| Formula | Symmetry | System | Method | Remark | Result |
|---|---|---|---|---|---|
| tetragonal Cd2SeTe | No. 122 | at a pressure of 2 GPa | r²SCAN | - | atomic volume 31 Å³/atom |
| tetragonal HgRb2GeSe4 | No. 121 | (100) plane strained biaxially by -1.5% | rSCAN | - | atomic volume 29 Å³/atom |
| tetragonal NbLaPb2O6 | No. 87 | - | r²SCAN | - | atomic volume 15 Å³/atom |
| trigonal Ga2Li2ScCa | No. 164 | - | LDA | - | atomic volume 19 Å³/atom |
| Ta3W2Co | P4/mmm | on the lattice of Ta3W2Mo | SevenNet-l3i5 (machine-learned potential) | - | lowest zone-center optical phonon frequency (negative if imaginary) 51.95 cm^-1 |
| monoclinic Hg2Mg2Se3S | No. 6 | - | GGA-PBEsol | - | conduction-band effective mass 0.09 m₀ |
| monoclinic Rh2SbAsSe2 | No. 4 | - | HSE | - | average distance from Sb to its 4 nearest neighbors 2.564 Å; average distance from As to its 4 nearest neighbors 2.482 Å |
| PtAu3 | C2/m | +1.2% biaxial strain in the (001) plane | SG4 | - | atomic volume 16 Å³/atom |
| tetragonal ZnCoZrSc | No. 99 | +4.5% [001]/[100] shear strain | r²SCAN | - | lowest zone-center optical phonon frequency (negative if imaginary) 127.7 cm^-1 |
| rhombohedral Y2BaSi6 | No. 166 | - | PET-OMat-S (machine-learned potential) | without LO-TO splitting | maximum zone-center phonon frequency (no LO-TO splitting) 408 cm^-1 |
| hexagonal Ni5Mn | No. 187 | - | OFR2 | doubtful | atomic volume 11 Å³/atom |
| BaIn2S2Se2 | Cccm | - | PBEsol0 | - | calculated band-gap energy 3.6 eV |
| tetragonal CuRu2Mo3 | No. 123 | - | TPSS | - | density of states N(E) averaged over approximately EF ± 0.2 eV 0.954 states/eV per atom |
| hexagonal AlCuNiTi | No. 186 | - | r²SCAN | - | ρph(300 K) in the ab plane 50.66 μΩ·cm; phonon-limited resistivity along the c axis at 300 K 107.6 μΩ·cm; EPC constant λ 0.430; electronic mean free path at T = 300 K 4.465 nm |
| CaCu2P2 | I4/mmm | - | r²SCAN | - | calculated band-gap energy 0.0 eV |
| tetragonal Pd2NbTa | No. 123 | - | rMS-RPBEl | doubtful | average band velocity magnitude at EF 4.807 10⁵ m/s |
| cubic Co3HfB | No. 221 | - | MACE-MPA-0 (machine-learned potential) | - | isotropic shear modulus μ (Hill approximation) 101.5 GPa; VRH Young's modulus 262.3 GPa; elastic modulus C11 406.0 GPa; elastic modulus C12 111.8 GPa; elastic modulus C44 78.93 GPa; Voigt-Reuss-Hill Poisson ratio ν_VRH 0.292 |
| InAlBi2 | I-42d | on the lattice of InGaBi2 | r²SCAN | - | lowest zone-center optical phonon frequency (negative if imaginary) 31.58 cm^-1 |
| rhombohedral GaCd2Ag | No. 160 | - | optB88-vdW | - | calculated band-gap energy 0.0 eV |
| Mg2LaTaO6 | C2/m | - | TM | - | conduction-band effective mass 0.56 m₀ |
| Ba2LaTaO6 | C2/m | -3% biaxial strain in the (001) plane | LDA | - | calculated lowest direct band-gap energy E_dir 3.601 eV |
| B2 InY | No. 221 | - | vdW-DF2 | - | density of states N(E) averaged over approximately EF ± 0.2 eV 0.652 states/eV per atom; average band velocity magnitude at EF 4.319 10⁵ m/s |
| wurtzite InN | No. 186 | +4.5% [1-100]/[0001] shear strain | PET-OMAD-S (machine-learned potential) | - | energy relative to the unstrained structure 4.365 meV per atom; shear component of the stress tensor 2.009 GPa |
| monoclinic ZrTe2 | No. 12 | - | PET-OMAD-S (machine-learned potential) | without LO-TO splitting | maximum zone-center phonon frequency (no LO-TO splitting) 224 cm^-1 |